{"formula": "Zr3TiSb2", "sg": "Immm, No. 71", "xc": "r²SCAN", "average partial charge on zirconium by Bader partitioning [e]": 1.03, "average partial charge on titanium by Bader partitioning [e]": 0.66, "average partial charge on antimony by Bader partitioning [e]": -1.88}